Calculated properties

[r2SCAN] La3Pd4Zn7 (space group Immm): density = 8.06 g/cm^3, energy relative to the most stable decomposition products = 12 meV per atom, cohesive energy of the solid = 3.37 eV/atom, density of states at the Fermi energy = 0.54 per eV per atom